Calculated properties

| compound | symmetry | case | theory | calculated E_gap [eV] |
|---|---|---|---|---|
| Al2FeMn(100) | I-4m2, No. 119 | t_film = 3.6 Å | LDA | 0.00 |
| NbSi4Ti(001) | C2/m, No. 12 | t_film = 14.3 Å | GGA-PBEsol | 0.00 |